## zincblende gallium(III) antimonide, (1 1 0) surface plane, 8.8 Å thick
revPBE results
remark: doubtful: it includes the strain energy of another functional's geometry
surface formation energy: 0.4 J m⁻²